Within r²SCAN+rVV10, Pt(MeCp)Me3 adsorbed on bare RuAl(110) (undissociated, 1.00 molecules/nm²) (remark: partly dissociated, with a bond stretched by over 18%; at best metastable, as a reacted form is lower in r2SCAN+rVV10) is found to have a largest C-C bond length change upon adsorption of 0.118 Å.